DFT results

gaseous Ru(acac)2(CO), name: bis(acetylacetonato)(carbonyl)ruthenium
functional: ωB97X-D3(BJ)
Ru-O distance (center to ligand): 2.032 Å
Ru-C distance (center to ligand): 1.774 Å
C-Ru-O angle: 95 degrees
smallest O-Ru-O angle: 87 degrees
largest O-Ru-O angle: 169 degrees

gaseous Ru(O2CH)2, name: bis(formato)ruthenium
functional: ωB97X-D3(BJ)
Ru-O distance (center to ligand): 2.088 Å
smallest O-Ru-O angle: 62 degrees
largest O-Ru-O angle: 180 degrees